Within r2SCAN+rVV10//rev-vdW-DF2, the reaction CH2C(CH)O* + O* → CH2C(C)O* + OH* on Ru(10-11) (remark: the same calculation in rev-vdW-DF2 missed its lab check) is found to have an activation barrier from the separately adsorbed reactants of 1.44 eV.
Within transition-state theory on HSE06-D3(BJ)//r2SCAN+rVV10, the reaction C2H4(g) → C2H4* (addition to dangling bonds; one C atom bonds to the bare site) at a bare C atom on otherwise H-terminated diamond (111) surface (a neighbouring C bears H, 0.88 nm² cell) (remark: r2SCAN+rVV10 missed its lab check on barriers; a barrierless path may exist) is found to have a log10 of the rate of crossing the barrier in s⁻¹ (from the gas at 1 Torr, per free site, 700 °C) of 1.4, a log10 of the rate of crossing the barrier in s⁻¹ (from the gas at 1 Torr, per free site, 900 °C) of 1.6 and a log10 of the rate of crossing the barrier in s⁻¹ (from the gas at 1 Torr, per free site, 1100 °C) of 1.8.
An In atom (with a share of the trapped electrons; neighbours O at 2.12, 2.15 and 2.16 Å; nearest metal In at 2.87 Å; 1.53 Å from the defect) at an O vacancy (charge 0; the missing O was bonded to 3 In; nearest metals In at 1.5 Å, In at 1.9 Å, In at 2.6 Å, In at 3.0 Å and In at 3.5 Å) in amorphous InGaZnO_x (In/Ga/Zn molar ratio 10/1/1) was studied in DFT-r2SCAN (remark: not checked against measurements; a learned potential made the glass; with the core hole its sign may differ), where its initial-state In 1s binding-energy shift (relative to its element's mean in the defect-free film) equals 0.74 eV and its initial-state In 1s binding-energy shift (relative to the same atom without the defect) equals 0.49 eV.
the gas-phase reaction TaCl4(OPh) → TaCl4 + OPh was studied in a collision-limit estimate on ωB97M(2)//PBE0-D3(BJ) (remark: not checked against measurements), where its log10 of an upper bound on the high-pressure rate constant in s⁻¹ (200 °C) equals -16.3, its log10 of an upper bound on the high-pressure rate constant in s⁻¹ (300 °C) equals -10.0 and its log10 of an upper bound on the high-pressure rate constant in s⁻¹ (400 °C) equals -5.7.
Within rev-vdW-DF2//r2SCAN+rVV10, AlMe2Cl adsorbed on bare anatase TiO2(001) (coverage 0.78 per nm², reacted: split into AlCH3Cl (on O and Ti) and CH3 (on Ti), 1 Al-C bond opened) (remark: not checked against measurements; the real surface's reconstruction is left out; counts from the monomer, though the vapour can be largely dimers; other products may be lower) is found to have a reactive adsorption energy from the gas (negative if exothermic) of -3.54 eV.
hydroxylated α-quartz SiO$_2$(0001) with 9.7 geminal silanols per nm², after adsorption of 2.8 HF per nm² (1.44 nm² cell) was studied in r2SCAN+rVV10, where its mean Bader charge before the modification (surface Si bonded to 1 F of the added atoms) equals 3.35 e, its mean Bader charge after the modification (surface Si bonded to 1 F of the added atoms) equals 3.36 e, its mean length of the intact back bonds to O before the modification (surface Si bonded to 1 F of the added atoms) equals 1.620 Å and its mean length of the intact back bonds to O after the modification (surface Si bonded to 1 F of the added atoms) equals 1.610 Å.
Within DFT-HSE06, gallium-site sodium (NaGa) in β-Ga$_2$O$_3$ (C2/m) (in its lowest form at each charge) (remark: the supercell may bias an open shell's anisotropy; not checked against measurements) is found to have a lowest principal value of the elastic dipole (positive if it expands the crystal) (charge -1, Fermi level at the valence band top) of 8.3 eV, a middle principal value of the elastic dipole (positive if it expands the crystal) (charge -1, Fermi level at the valence band top) of 11.5 eV and a highest principal value of the elastic dipole (positive if it expands the crystal) (charge -1, Fermi level at the valence band top) of 12.5 eV.
Within r2SCAN ΔSCF on r2SCAN+rVV10 geometries, a surface Mo atom (bonded to H and 10 Mo; level with the adsorbate-free surface's top heavy atom) beside reacted Ta(NMe2)5 (split into C8H24N4Ta (on Mo) and C2H6N (on Mo)) on clean Mo(110) (coverage 0.89 per nm²) (remark: its lab check passed, but had no case like this; other products may be lower) is found to have a core-level Mo 3d5/2 binding energy (from the Fermi level, calibrated to one measured line) of 227.60 eV, a core-level Mo 3d5/2 binding-energy shift (relative to the substrate's own line) of -0.29 eV, an initial-state part of the Mo 3d5/2 shift (relative to the substrate's own line) of -0.18 eV and a final-state (screening) part of the Mo 3d5/2 shift (relative to the substrate's own line) of -0.11 eV.
Ge-O bond breaking by H$_2$O$_2$(aq), without O-O scission, in GeO$_2$ modeled as a Ge(OH)F$_2$-OGe(OH)$_3$ cluster (3 further explicit waters, etchant at 1 mol/L, associative path) was studied in PBE0-D3(BJ)/SMD//B3LYP-D4 (remark: this method missed its lab check; the change with temperature is unreliable), where its log10 of the Eyring rate per bond in s⁻¹ (80 °C, 1 mol/L of etchant) equals 6.2.
Within r2SCAN on r2SCAN+rVV10 geometries, O-bound H⁺ at the 180° DW on (010) in o-ZrO$_2$ (Pca2_1) (with the tetragonal pattern reversed and the polar layers in register, which is locally Pbca, charge +1, defect at (0.25, 0.75, 0.25) of the non-polar parent's cell, 3-fold O site, one defect per 54 Å² of wall, wall moving with oxygen crossing the cation plane) (remark: not checked against measurements) is found to have a barrier for the same area of wall without the defect of 0.688 eV.
Within DFT (LDA), a (110) superlattice of perovskite SrTiO3 and BaTiO3 (2 and 2 cation planes in turn, stress-free, space group Pc, pseudocubic axes a ≤ b) (remark: not checked against measurements) is found to have a lattice constant a of 3.904 Å, a lattice constant b of 3.904 Å, a lattice constant c of 3.897 Å, a volume per formula unit of 59.39 Å³, a mean bond angle at the anions that join octahedra of 175.7 degrees and a largest deviation of a cell angle from 90° of 0.2 degrees.
Within PBE0-D3(BJ)//ωB97X-D3(BJ), the gas-phase ion-pair formation e⁻ + CuH(acac) → Cu(acac)⁺ + H⁻ + e⁻ (acac: acetylacetonato) (remark: not checked against measurements) is found to have a thermochemical threshold energy at 0 K of 8.84 eV.